DFT results

Q: What does r²SCAN+rVV10 give for a surface O atom (bonded to 2 In, and to Si of the adsorbate; level with the adsorbate-free surface's top heavy atom) beside the adsorbed product of the step O-H* + SiH(NMe2)3 → O-SiH(NMe2)2* + HNMe2 on hydroxylated cubic bixbyite In2O3(111) (3.4 bridging OH/nm²) (surface concentration Γ = 0.56 nm⁻²) (remark: the product may have lower forms)?
A: The smallest bond length d(O–In) is 2.29 angstrom, the largest bonded O–In distance is 2.40 angstrom and the O–Si(ads) bond length is 1.60 angstrom.